Bi2Pb2S5 (P-3m1) / DFT-LDA (remark: doubtful) / harmonic mean of the directional hole effective masses: 0.809 mₑ
Cl6InRbSn(11-20) (P312), 10.6 Å slab / r2SCAN+D3(BJ)+SOC (remark: doubtful: it includes the strain energy of another functional's geometry) / surface energy per unit area: 0.14 J m-2
Ta2N (P-31m), Se substituting for N (site 2 of 2), 1 in 9 / PET-OMAD-S (machine-learned potential) / energy of substitution: 5.31 eV
Au4Ga3La2Zn (P-4m2) / hybrid DFT (HSE06) / mean density of states in a window of roughly ±0.4 eV centred on EF: 0.476 states/eV per atom
Al2BaSe2Te2 (Cccm) / hybrid DFT (HSE06) / calculated bandgap energy: 2.90 eV
La2Zn2Zr3 (R3m) / DFT (PBEsol) / lowest zone-center optical phonon frequency (negative if imaginary): 62.00 1/cm
Ge2Rh4Y(001) (P42/mnm), 7.7 Å slab / DFT (PBEsol) / surface energy per unit area: 2.14 J m-2
InNb5 (P4/mmm), V_Nb[0] defect (next to 14 Nb), 24-atom supercell, In-rich conditions / MACE-MPA-0 (machine-learned potential) / energy of formation: 3.26 eV
A15 AuTa3 / OFR2 / mean density of states in a window of roughly ±0.4 eV centred on EF: 1.118 states/eV per atom
Ga2LaNiRh(100) (P4/nmm), 8.5 Å slab / hybrid DFT (HSE06) (remark: doubtful: it includes the strain energy of another functional's geometry) / surface energy per unit area: 1.41 J m-2
AgAl7 (P4/mmm), V_Al[0] defect (site 1 of 4), 32-atom supercell, Al-rich conditions / DFT (r2SCAN) (remark: doubtful) / energy of formation: 0.81 eV
B2CuRh5Sc2 (P4/mbm), C_B defect, on 1 of 8 sublattice sites / hybrid DFT (HSE06) / mean density of states in a window of roughly ±0.4 eV centred on EF: 0.324 states/eV per atom
ScZn2Zr(110) (P4/mmm), 11.5 Å slab / hybrid DFT (HSE06) / calculated bandgap energy: 0.00 eV
CaMnCl6 (C2), sheet, 2 layers / DFT (r2SCAN) / electron affinity (EA): 6.47 eV
CuIn3Ir2Mg3 (P-62m), Cd_Mg defect, on 1 of 9 sublattice sites / DFT (PBEsol) / mean density of states in a window of roughly ±0.4 eV centred on EF: 0.403 states/eV per atom
scheelite lutetium orthovanadate, Dy_Lu defect, on 1 of 4 sublattice sites / hybrid DFT (HSE06) / net magnetic moment of the simulation cell (spin only): 5 Bohr magnetons / highest spin magnetic moment among all atomic sites: 4.914 Bohr magnetons